With vdW-DF3-opt2, we obtain for a neutral tellurium vacancy (VTe) (next to 2 Hg and 2 Zn) in PbHgZn2Te4 (Pmm2, no. 25) (32-atom supercell) a calculated widest gap in the density of states around EF of 0.325 eV and a calculated energy of the lowest unoccupied state relative to the highest occupied state of 0.325 eV.